Formula  Space group  System  Functional  Remark  Result
monoclinic InGaZnO4 (indium gallium zinc oxide)  P2/m  (N_O–N_O) defect complex, with its cations ordered, in its lowest form at each charge  HSE  the spin is unsure; the supercell may bias an open shell's anisotropy; not checked against measurements  lowest principal elastic dipole moment at charge +2 and EF = Ev (positive sign: defect expands the lattice) 6.4 eV; middle of the three eigenvalues of the elastic dipole P, charge state q = +2, Fermi level pinned at the VBM, P > 0 for expansion 12.1 eV; highest principal component of the elastic dipole tensor, P_max (charge state +2, Fermi level at the valence band maximum, positive for expansion of the host) 20.3 eV
hydrogen interstitial defect in amorphous In-Ga-Zn oxide of metal composition In:Ga:Zn = 4:2:3  -  -  r²SCAN  a learned potential made the glass; the activation energy is too high, to judge by measurements  std. dev. over samples of the long-range hopping barrier from the deepest site, charge +1 0.15 eV